DFT results

Crystal  Symmetry  Case  Theory  Remark  Defect formation energy [eV]
VHfTaC3  P3m1  Va_Hf[0], 24-atom cell, from the pure elements  rSCAN  doubtful: it includes the strain energy of another functional's geometry  6.78
SnSSe  P3m1  S_Sn[0] (site 3 of 4), 36-atom cell, from the pure elements  PET-MAD-S 1.6+D3(BJ) (machine-learned potential)  -  2.43